{"compound": "InGaZnO4", "space_group": "P2/m", "system": "Al on Ga's site next to Zn on Ga's site, Ga and Zn ordered in rows, charge -1, atom: O with 3 Zn at 1.94 to 1.98 Å and 1 Al at 1.95 Å, 2.0 Å from the defect", "method": "PBEsol ΔSCF on r2SCAN geometries", "remark": "such values missed their lab check", "oxygen 1s core-electron binding energy minus its value at the same site in the defect-free lattice [eV]": -0.60, "O 1s core-level binding energy shift relative to the average over O sites in the perfect crystal [eV]": -0.51}